Calculated properties

Within LAK on r²SCAN geometries, an In atom (bonded to 5 O; 2.82 Å from the defect) at interstitial H (charge -1; as H on metal; nearest metals In at 1.8 Å, Zn at 2.1 Å, In at 2.8 Å, Ga at 3.1 Å and Zn at 3.3 Å) in amorphous InGaZnO4 (cooled at 270 K/ps) (remark: such values missed their lab check, which had only other elements; a learned potential made the glass; usually not the lowest form at this charge; includes a lasting rearrangement of the glass) is found to have a quadrupole coupling C_Q of ¹¹⁵In of -146 MHz.